First-principles data

Compound, Symmetry, System, Method, Remark, Atomic volume [A^3/atom]
SrRuFeO6, P-31c, "biaxial ε_∥ = -3%, (0001) plane", DFT-PBEsol, doubtful, 12
Pb4CdS3Se2, I4/mmm, -, rSCAN, -, 27